Simulation summary

Crystal, Symmetry, Functional, Result
In2O2(CN2), P2/m, r2SCAN, magnetic moment per atom 0.0 μ_B/atom
Cs6AgSbTe, Imm2, r²SCAN+rVV10, V/N 58 Å³ per atom
AlLiH4, "Cc, monoclinic", HSE06, calculated smallest direct gap 6.96 eV
V4NbTi, "F-43m, cubic", PBE, magnetic moment per atom 0.0 μ_B/atom
PbGeTe2, "Cm, monoclinic", r²SCAN+rVV10, magnetic moment per atom 0.0 μ_B/atom
TiRbF4, "P4/mmm, tetragonal", r²SCAN+U, D_calc 3.38 g/cm³; energy above the convex hull of competing phases 32 meV atom⁻¹
CdBi2Se4, "C2/m, monoclinic", G₀W₀@r²SCAN (with r²SCAN's spin-orbit coupling added), calculated smallest direct gap from G0W0 with spin-orbit coupling 1.30 eV; calculated minimum direct gap minus fundamental gap from G0W0 with spin-orbit coupling 0.10 eV
Na4SI2, "P-3m1, trigonal", HSEsol, enthalpy of formation -1.2 eV/atom